DFT results

V3Co (No. 223) was studied in PW91, where its calculated band gap equals 0.00 eV.
fluorite-type CoSi2 (Fm-3m) (at 20 GPa) was studied in DFT (PBE), where its calculated band gap equals 0.00 eV.